First-principles data

When GaS (gallium(II) sulfide) (space group No. 194) is calculated with PET-OMat-S (machine-learned potential) (remark: doubtful: it includes the strain energy of another functional's geometry), the formation energy from the elements is -0.30 eV atom⁻¹. In experiments on GaS (hexagonal, P63/mmc), the formation enthalpy is -209.2 kJ/mol (298 K).
We ran PBE on Ge8S3Se2Te3 (space group No. 12) (external pressure of 6 GPa) and found that its volume per atom is 21.2 Å³ per atom.
When WO3 (tungsten(VI) oxide) (space group No. 63) (under uniaxial strain of +1.2% in the [001] direction) is calculated with r2SCAN, the conduction-band effective mass is 0.36 m₀. When unstrained WO3 (P21/c) is measured, the electron mass is 0.9 m_e (298 K, approximate value).
We ran PET-MAD-S 1.6 (machine-learned potential) on LiAsSe2 (space group No. 123) and found that its compression modulus is 62 GPa.